gas-phase ion-pair formation e⁻ + MgH(NHMe) → Mg(NHMe)⁺ + H⁻ + e⁻ by ωB97M-V//ωB97X-D3(BJ) (remark: not checked against measurements) -> thermochemical threshold energy at 0 K 9.24 eV
gas-phase reaction SbH2(iBu) → SbH3 + Me2C=CH2 by PBE0-D3(BJ) (remark: not checked against measurements) -> reaction enthalpy at 298 K 88.9 kJ/mol, reaction entropy at 298 K and 1 bar 147 J/(mol K)
B(CO)⁻ formation by electron attachment to gas-phase BH(CO) with loss of a neutral hydrogen atom by r2SCAN-D4//ωB97X-D3(BJ) (remark: not checked against measurements) -> thermochemical threshold energy at 0 K 2.73 eV
zinc-blende InP (F-43m), iridium substituting for indium, net magnetization 1 μB (q = +1), 2 μB (q = 0) by HISS (remark: the spin is unsure; this method missed its lab check) -> transition level above valence band (+1/0) 0.75 eV, transition level below conduction band (+1/0) 0.98 eV